Calculated properties

tetragonal Cu3PdCa2Ge4 in P-4m2 | r2SCAN | quadrupole coupling size (Pd): 32.1 MHz | highest NQR line (Pd): 9.62 MHz
h-magnesium oxide | r2SCAN | quadrupole coupling size (O): 0.444 MHz | highest NQR line (O): 0.133 MHz
ZrNiCd in Cmcm | r2SCAN | quadrupole coupling size (Ni): 25.9 MHz | highest NQR line (Ni): 13.0 MHz | field gradient Vzz (Cd): -10.2 ×10²¹ V/m² | field gradient's asymmetry (Cd): 0.43
BiSbO3 in Pnnm | r2SCAN+rVV10 | quadrupole coupling size (Sb): 561 MHz | highest NQR line (Sb): 163 MHz
CaNi4Ga4 in P42/nmc | r2SCAN | quadrupole coupling size (Ni): 4.60 MHz | highest NQR line (Ni): 2.30 MHz | field gradient Vzz (Ga): -8.57 ×10²¹ V/m² | field gradient's asymmetry (Ga): 0.40 | quadrupole coupling size (Ga): 35.4 MHz | highest NQR line (Ga): 18.2 MHz
Sr2Ca in I4/mmm | r2SCAN | quadrupole coupling size (Ca): 0.240 MHz | highest NQR line (Ca): 0.051 MHz
rhombohedral PuLi2Cs2O6 in R-3m | r2SCAN | quadrupole coupling size (Li): 0.404 MHz | highest NQR line (Li): 0.202 MHz | field gradient Vzz (O): 5.29 ×10²¹ V/m² | field gradient's asymmetry (O): 0.04 | quadrupole coupling size (O): 3.28 MHz | highest NQR line (O): 0.983 MHz
triclinic InAg2AsSe4 in P1 | r2SCAN+rVV10 | quadrupole coupling size (As): 77.4 MHz | highest NQR line (As): 39.0 MHz
rhombohedral In2RhRuLa6 in R-3 | r2SCAN | quadrupole coupling size (In): 45.5 MHz | highest NQR line (In): 7.59 MHz
orthorhombic Au10CaBa in Pmmm | r2SCAN | quadrupole coupling size (Ca): 2.88 MHz | highest NQR line (Ca): 0.617 MHz
monoclinic V3BaCs2F12 in C2/m | r2SCAN+U | quadrupole coupling size (Ba): 74.9 MHz | highest NQR line (Ba): 39.6 MHz
triclinic C19H17NS in P-1 | r2SCAN+rVV10 | quadrupole coupling size (S): 53.2 MHz | highest NQR line (S): 27.9 MHz
orthorhombic NiZr in Pnma | r2SCAN | quadrupole coupling size (Ni): 16.1 MHz | highest NQR line (Ni): 8.91 MHz
CuGaI2Br2 in P1 | r2SCAN+rVV10 | quadrupole coupling size (Ga): 2.23 MHz | highest NQR line (Ga): 1.17 MHz
tetragonal AlNi2Zr2 in P4/mbm | r2SCAN | quadrupole coupling size (Ni): 27.5 MHz | highest NQR line (Ni): 13.8 MHz | field gradient Vzz (Al): 1.97 ×10²¹ V/m² | field gradient's asymmetry (Al): 0.00 | quadrupole coupling size (Al): 6.98 MHz | highest NQR line (Al): 2.09 MHz
triclinic C5H7N3OS in P-1 | r2SCAN+rVV10 | quadrupole coupling size (S): 37.3 MHz | highest NQR line (S): 20.7 MHz